Calculations on CsKSiF2Br2Cl2 (space group F222) with MS2 (remark: doubtful: it includes the strain energy of another functional's geometry) yield an energy relative to the composition-weighted average of Cs2SiF2Br2Cl2 and K2SiF2Br2Cl2 in their Fmmm forms of 12.54 meV/atom.